Simulation summary

| Compound | Theory | Remark | Result |
|---|---|---|---|
| Si(110) [Fd-3m] with a KPrS$_2$(10-11) [R-3m] overlayer, lattice match 3 | r2SCAN+rVV10 | - | interface separation energy 1.05 J/m²; minimum atom–atom distance between film and substrate 2.17 angstrom; interface dipole barrier -2.32 eV |
| HfSeS/GaS bilayer | r2SCAN+rVV10 with HSE06 band edges | - | CBO (HfSeS − GaS) -1.20 eV |
| P63/mmc MoS2(0001) on P-43m Cu3VS4(110) | r2SCAN+rVV10 | - | interface separation energy 0.487 J/m²; minimum atom–atom distance between film and substrate 2.18 angstrom; interface dipole barrier -0.217 eV |
| CaO(100) [Fm-3m] with a ThN(100) [Fm-3m] overlayer, lattice match 2 | r2SCAN+rVV10 | this method failed a lab check: work of separation | interface separation energy 0.603 J/m² |